Calculated properties

| crystal | symmetry | system | method | maximum host-atom displacement Δr_max [Å] |
|---|---|---|---|---|
| BaZnOS | Pca21 | neutral S interstitial, 32-atom cell | DFT-r2SCAN | 1.451 |